Q: What does HISS give for a vacant Si site near the interface of SiO2 on 4H-SiC(1-100) (in 4H-SiC, d = 5.6 Å from interface 2, site CN = 4 (C)) (remark: one site in one model; a metastable level in HSE06; the defect moves or rebonds away from this site; the same calculation in HSE06 missed its lab check)?
A: The thermodynamic transition level ε(+1/0) relative to the 4H-SiC valence band maximum is 2.43 eV and the thermodynamic transition level ε(0/-1) relative to the 4H-SiC valence band maximum is 2.00 eV.